1. tetragonal As3 Na1 Ni4 [P4/mmm, No. 123]: r2SCAN net magnetic moment μ 0.00 μB per atom